DFT results

Compound & Case & Functional & Remark & Saddle-point energy relative to the neutral dangling bond and H2S at infinite separation [eV] \\
\hline
Si dangling bond with three Si back-bonds in the near-interface region of Si(001) covered by HfSiO4 & 0.6 Å into the Si from interface 1, the upper (001) face of Si against HfSiO4, total charge 0, reaction: Si• + H2S → Si-SH + H & r²SCAN+rVV10 & one path at one site in one model; a route with other bond changes is lower; the released atom ends up bonded, not free; an end point may not be fully relaxed; more than one step, with one saddle converged; not checked against measurements & 0.59 \\